Q: What does r2SCAN give for diiron carbide (Fe₂C) (#140)?
A: The net spin moment is 1.55 μ_B/atom.
In the lab, Fe2C (ε) shows a saturation moment per atom of 1.15 μB.

Task: estimate the HISS result for MnRu2As (P4/mmm) (spins parallel).
Answer: net spin moment 1.06 μ_B/atom

Task: estimate the r2SCAN result for FeGe₂F₆ (#2).
Answer: net spin moment 0.44 μ_B/atom

Task: estimate the r2SCAN result for Zr₂MnIr₂CoAl₂ (#115).
Answer: net spin moment 0.74 μ_B/atom

Q: What does PBEsol give for Ta₂Mn₃Al (#65) (with the lattice vectors of V₂Mn₃Al)?
A: The net spin moment is 0.23 μ_B/atom.

Q: What does PBEsol give for Cr₂Pd₃Pt₅ (#6) (alternating spin-up and spin-down (001) planes)?
A: The net spin moment is 0.01 μ_B/atom.

Q: What does r2SCAN give for ZrTiMoO6 (Cm)?
A: The net spin moment is 0.22 μ_B/atom.

Task: estimate the PBEsol result for Zr2PdMn3Al2 (P3m1) (+1.6% biaxial strain in the (10-10) plane, other dimensions held).
Answer: net spin moment 0.99 μ_B/atom